First-principles data

When SnGe5Se12 (C2) is calculated with r2SCAN (remark: doubtful: it includes the strain energy of another functional's geometry), the E$_{mix}$ (ref. GeSe$_{2}$ and SnSe$_{2}$, both Fdd2) is -1.839 meV/atom.